| Compound | Symmetry | Case | Functional | Longest Br bond length in the first coordination shell [Å] | (001) out-of-plane strain [%] |
|---|---|---|---|---|---|
| Br2ICl | C2/m | +1.5% biaxial strain in the (001) plane | HSE06+D3 | 2.711 | -1.387 |